Compound, Symmetry, Case, Method, Remark, E_surf [J/m^2]
(110) YZr4Ru5 surface, "P4/mmm, tetragonal", film thickness 4.6 Å, MACE-MPA-0 (machine-learned potential), -, 1.7
(100) CaMg5La2 surface, "I4/mmm, tetragonal", film thickness 12.4 Å, r²SCAN+SOC, doubtful: it includes the strain energy of another functional's geometry, 0.7
(110) MgY2S3 surface, "I4/mmm, tetragonal", film thickness 10.7 Å, MACE-MPA-0 (machine-learned potential), -, 0.4
(010) Sc3Hf2NbN6 surface, "C2/m, monoclinic", film thickness 14.1 Å, SevenNet-l3i5 (machine-learned potential), -, 2.3
(10-10) RhCo surface, "P-3m1, trigonal", film thickness 4.5 Å, SOGGA, doubtful: it includes the strain energy of another functional's geometry, 2.8
(11-20) BaSrPtGe surface, "R3m, rhombohedral", film thickness 6.6 Å, r²SCAN+SOC, doubtful: it includes the strain energy of another functional's geometry, 0.6
(11-20) Hf2PdNi3Al2 surface, "P3m1, trigonal", film thickness 10.2 Å, DFT-HSE06, doubtful: it includes the strain energy of another functional's geometry, 2.1
(001) Co3PtNi2 surface, "I4_1/amd, tetragonal", film thickness 15.8 Å, PET-OMat-S (machine-learned potential), -, 2.5
(10-10) Sc3Pt2 surface, "P-3m1, trigonal", film thickness 11.8 Å, SCAN+rVV10, doubtful: it includes the strain energy of another functional's geometry, 2.0
DyNiIn2, Cmcm, "(001) surface, 3.7 Å film", SevenNet-l3i5 (machine-learned potential), -, 0.9
(10-10) Sc3CuZn3Si2 surface, "P-62m, hexagonal", film thickness 11.1 Å, PET-OMat-S (machine-learned potential), -, 1.5
(11-20) IrRh2Pt surface, "R-3m, rhombohedral", film thickness 12.2 Å, DFT (LDA), doubtful: it includes the strain energy of another functional's geometry, 3.3
(110) MnRuCoGa surface, "F-43m, cubic", film thickness 4.1 Å, DFT-PBEsol, -, 2.3
(110) Zr3TiRh4 surface, "P4/mmm, tetragonal", film thickness 4.4 Å, PET-OMAD-S (machine-learned potential), -, 1.6
(010) Co2Pt2NiAl surface, "C2/m, monoclinic", film thickness 5.5 Å, DFT-PBEsol, -, 2.4
Ir8Cu, I4/mmm, "(110) surface, 11.4 Å film", HSEsol, doubtful: it includes the strain energy of another functional's geometry, 3.5